DFT results

* a-InGaO (In:Ga = 1:5), O atom (bonded to 2 Ga at 1.77 to 1.81 Å), defect-free, quenched sample 6: r²SCAN (remark: such values missed their lab check; a learned potential made the glass) quadrupole coupling C_Q of ¹⁷O 5.05 MHz, field-gradient asymmetry η 0.46